Computed values

We ran DFT (r2SCAN) on ZrTi$_{2}$Co$_{3}$ (P4/mmm, #123) and found that its site-resolved magnetic moment (Zr) is -0.04 Bohr magnetons and its site-resolved magnetic moment (Ti) is -0.32 Bohr magnetons.

When CaYPuO$_{6}$ (P$\bar{3}$1c, #163) is calculated with DFT (r2SCAN), the site-resolved magnetic moment (Pu) is 1.16 Bohr magnetons and the site-resolved magnetic moment (O) is -0.06 Bohr magnetons.

We ran DFT (r2SCAN) on Ti$_{3}$Co$_{2}$Ni (P$\bar{3}$m1, #164) and found that its site-resolved magnetic moment (Ni) is -0.58 Bohr magnetons.

We ran DFT (r2SCAN) on Sc3Fe7B2 (R-3m) and found that its site-resolved magnetic moment (B) is -0.18 Bohr magnetons.

When SrY$_{2}$Ag (P4mm, #99) is calculated with DFT (r2SCAN), the site-resolved magnetic moment (Sr) is 0.08 Bohr magnetons.

We ran DFT (r2SCAN) on Pd$_{2}$Pt$_{3}$Cu (P$\bar{3}$m1, #164) and found that its site-resolved magnetic moment (Pd) is 0.31 Bohr magnetons and its site-resolved magnetic moment (Cu) is 0.05 Bohr magnetons.

When Tl$_{2}$CeU$_{2}$Se$_{6}$ (C2/m, #12) is calculated with r²SCAN+rVV10, the site-resolved magnetic moment (Ce) is 1.03 Bohr magnetons and the site-resolved magnetic moment (U) is 2.34 Bohr magnetons.

When SrAgNpTe$_{3}$ (P2$_{1}$/m, #11) is calculated with r²SCAN+rVV10, the site-resolved magnetic moment (Np) is 3.83 Bohr magnetons.